Calculated properties

compound	symmetry	case	method	result
rhombohedral In3GaSe2S2	#160	(0001) in-plane biaxial strain of -1%	HSE06+D3(BJ)	softest optical mode frequency at q = 0 (negative if unstable) 23.20 cm⁻¹
cubic PtPdCo4	#216	-	GGA-PBEsol	mean atomic volume 12.1 Å^3/atom
GdCuMnGe2	I-4m2	-3.6% biaxial strain in the (100) plane	HISS	mean atomic volume 17.3 Å^3/atom
monoclinic Mo3Ir	#10	-	MGGAC	density of electronic states g(E) within roughly 0.2 eV on either side of the Fermi level 0.924 states/eV per atom; average Fermi velocity 4.298 10⁵ m/s